[HSE06 (partly with r2SCAN force constants) + T-matrix and Boltzmann transport] 4H-CSi (#186), P_C center, polytype 4H, cubic (k) C site, charge state +1, N_def = 1E20 cm^-3, direction-averaged, carrier scattering of phonons omitted (remark: the same calculation in r2SCAN missed its lab check on dopants that give free carriers; the defect's scattering is probably a little low): reduction of the lattice thermal conductivity at 300 K = 34 %, added thermal resistivity at 300 K = 1.1 m K/kW